compound	space group	method	remark	m_h* (harmonic average over directions) [mₑ]
Sn₂BiTaO₆	No. 25	r²SCAN+rVV10	doubtful	0.942